CrCo2GaC (P4/mmm) by PBEsol => mean atomic volume 10.5 Å³ per atom
PbRh5CoMo (Pmmm, no. 47) by PBEsol (remark: without LO-TO splitting) => maximum zone-center phonon frequency (no LO-TO splitting) 246 cm^-1
yttria (Pbcn, no. 60), under an applied pressure of 20 GPa by HSE06 => computed E_gap 6.13 eV; vs lab value: Y2O3 (Ia-3) at ambient pressure: band gap = 5.5 eV
Fe2YMg2 (I4/mmm, no. 139) by MACE-MPA-0 (machine-learned potential) => mean atomic volume 19.8 Å³ per atom
Ni5Sc (F-43m, no. 216), -0.8% equibiaxial strain in (111) by PBEsol => softest optical mode frequency at q = 0 (negative if unstable) 97.37 cm^-1
CoTiS2 (P-31m, no. 162) by r2SCAN+rVV10 => net spin moment 0.75 μ_B/atom
PbTa2 (Cmcm, no. 63) by HSE06 => computed E_gap 0.00 eV
LT-PtTiGe, +3% equibiaxial strain in (110) by DSH+SOC => computed direct gap Eg,dir 2.021 eV
AgYOS (R-3m, no. 166) by evGW0@r2SCAN => computed direct gap Eg,dir 2.096 eV
SnSi5 (Imm2, no. 44) by r²SCAN => softest optical mode frequency at q = 0 (negative if unstable) 99.23 cm^-1, directionally averaged lattice thermal conductivity κL at 300 K 45.53 W/m-K, mean phonon thermal conductivity κph at 300 K, excluding phonon-isotope scattering 49.63 W/m-K
BaSr3Co2Pd2N2 (Fmmm), +1% biaxial strain in the (010) plane by PBEsol => mean atomic volume 20.5 Å³ per atom
Ga2B5As2Sb5 (R3m, no. 160) by PBEsol => ΔHf 0.35 eV atom⁻¹